DFT results

Within WC, tin-site aluminum in Ge2SnZr5 (space group Fmmm) (site fraction 1/4) is found to have a density of states within about 0.4 eV of the Fermi level of 1.005 states/eV per atom.
Oxygen-site fluorine (site 4 of 6) in AgCa2O6Te (space group P1) (site fraction 1/18) was studied in GGA-PBEsol, where its lattice constant a equals 5.565 Å, its lattice constant b equals 5.666 Å, its lattice constant c equals 5.777 Å and its change in volume per atom equals 1.641 %.